Task: estimate the DFT-r2SCAN result for Cl at the (11-22)[1-100] symmetric tilt grain boundary in hcp Ru (1.06 solute atoms per nm²) (remark: this method missed its lab check).
Answer: minimum segregation energy over all sites, relative to the most stable bulk Ru site (negative if bound) -0.90 eV